Calculated properties

According to OFR2, Ni4PtSr in P-6m2 has a density of states N(E) averaged over approximately EF ± 0.2 eV of 1.132 states/eV per atom, a spin polarization near the Fermi level of -47.60 % and a highest spin moment of any atom of 0.545 μ_B.

According to HSE06+D3(BJ), C6H22Br4N2Sn in P-1 (P = 2 GPa) has a computed Eg of 5.30 eV.

At the HSE06 level, Al2CoRh in Fm-3m shows a computed Eg of 0.00 eV.

According to LDA, ordered Ba0.75Sr0.25Mg in P4/mmm (+3% strain applied along the [001] axis) (remark: doubtful) has an E_strained − E_unstrained of 1.310 meV per atom.

According to HSE06+D3(BJ), C12H32N2S9 in C2 (remark: doubtful) has a direction-averaged hole mass mh (harmonic mean) of 8.260 m_e.

At the PBEsol level, YPtSiGe in Cm shows a density of states N(E) averaged over approximately EF ± 0.4 eV of 0.319 states/eV per atom and a ΔE relative to the C2/m configuration of 5.213 meV per atom.

According to PBEsol, Ti2Cu3 in I4/mmm (+1.5% shear strain between [001] and [100]) has a magnetization M of 0.15 μB per atom.

According to SevenNet-0 (machine-learned potential), CSi4Sn3 in R3m (P = 1 GPa) has a mean atomic volume of 22.6 Å³/atom.